Within r²SCAN, InS (P6₃mc) is found to have a relative total energy (Pnnm phase taken as zero) of 311.0 meV per atom.
Within PBEsol, Al₂SiO₅ (Cmcm) is found to have a relative total energy (Pnnm phase taken as zero) of 74.07 meV per atom.